First-principles data

[DFT (PBE)] HfZrO4 (space group I41/a), (110) surface, 7.1 Å film (remark: doubtful: it includes the strain energy of another functional's geometry): surface energy = 0.93 J/m2
[DFT-LDA] hexagonal vanadium disilicide, (0001) facet, thickness t = 12.6 Å (remark: doubtful: it includes the strain energy of another functional's geometry): surface energy = 2.51 J/m2